BaBe2SnCl8 in R-3 by r2SCAN+rVV10 shifted to the HSE06 gap => photon energy at which the direct absorption coefficient reaches 1 μm⁻¹ 4.85 eV, computed absorption onset relative to the band gap 0.07 eV, photon energy at which the direct absorption coefficient reaches 10 μm⁻¹ 4.87 eV, α_dir(589 nm) 0.00 per μm, ideal solar cell efficiency for a 0.5 μm thick absorber with direct absorption only 0.0 %
Hf₄Ru₃Cu in Pmmm, No. 47 by r²SCAN => shortest Hf–Cu bond length 2.79 Å, shortest Hf–Ru bond length 2.79 Å
RbSiH₅ in Ima2, No. 46 by r²SCAN => hole effective mass along b 1.2 m_e, a-axis hole effective mass 1.3 m_e, c-axis hole effective mass 1.5 m_e
KYCdSe₃ in Cmcm, No. 63 by r2SCAN+rVV10 => electron effective mass m* 0.36 m_e
Tl2NiBr6 in Fm-3m by r2SCAN+U+rVV10 => volume per atom 27.8 Å³ per atom
BaHfSeS₂ in P4/mmm, No. 123 by r2SCAN+rVV10 => incompressibility 79 GPa
Mo₂Pd₄Pt₃ in P1̄, No. 2 by r²SCAN => occupation n_4d per Mo atom 5.1, occupied Mo 4d band center relative to the Fermi level -2.87 eV, occupation n_4d per Pd atom 9.2, occupied Pd 4d band center relative to the Fermi level -3.21 eV, occupation n_5d per Pt atom 8.9, occupied Pt 5d band center relative to the Fermi level -3.66 eV
NaWF₆ in C2/m, No. 12 by r2SCAN+U => abs(m_spin) on W (SOC) 0.41 Bohr magnetons, total spin magnetization with SOC 0.92 μB per formula unit